First-principles data

| Formula | Symmetry | System | Theory | Depth of the deepest Te vacancy level from the nearest band edge (HSE06) [eV] | Donor level below the CBM (HSE06) [eV] |
|---|---|---|---|---|---|
| trigonal In1 Si1 Te3 | P-31m | tellurium vacancy defect | the study of a defect in HSE06 (with r2SCAN+rVV10's lattice and size correction) | 0.37 | 0.65 |